With HISS, we obtain for a V_S carrying 2 extra F atoms near the amorphous Al2O3/single-layer MoS2 interface (located in the single layer of MoS2, 1.5 Å off interface #1) (remark: one site in one model; one charge is only metastable; includes a wider rearrangement of the stack; an unsure charge correction; its depth differs with its charge; the same calculation in HSE06 missed its lab check) a trap energy above the valence band of 1L MoS2, -1/-2 transition of 2.17 eV.